Computed values

[ωB97M-V without VV10//ωB97X-D3(BJ)] gaseous WF2Cl, name: chlorodifluorotungsten: molecular dipole moment = 0.08 D
[GGA-PBEsol] P21/c Hf₀.₅Zr₀.₅O₂ with 6.25% of the cations replaced by Sc, charge-balanced by O vacancies at 1.56% site concentration, ε_xx = ε_yy = 0% referred to the polar phase's (111) plane, this phase's own lowest-energy orientation, one SQS realization, Hf₁₅Zr₁₅Sc₂O₆₃ (remark: not checked against measurements; the monoclinic phase is strongly distorted): average low-frequency dielectric constant at constant strain = 25.2, out-of-plane static dielectric constant at constant strain, long axis about 55° and twofold axis about 55° off the film normal, the normal lying in its acute angle = 23.1, ⟨ε_∞⟩ = 5.08, smallest eigenvalue of the static ε_r tensor at zero strain change = 17.3, intermediate principal value of the clamped static dielectric tensor = 24.0, largest principal static dielectric constant at fixed strain = 34.2
[DFT-LDA] Pca2₁ Hf₀.₅Zr₀.₅O₂ with 6.25% Ge on the cation sites, (111) film, in-plane biaxial strain +2%, a single quasi-random Hf₁₅Zr₁₅Ge₂O₆₄ configuration (remark: not checked against measurements): a lattice parameter = 5.265 Å, cell parameter b = 5.009 Å, c-axis lattice parameter = 5.025 Å
[RPBE//rev-vdW-DF2] SiCl₃I(ads) → SiCl₂I(ads) + Cl(ads) on Si-terminated CoSi₂(111) (remark: not checked against measurements): ΔE_rxn (species adsorbed separately) = -0.40 eV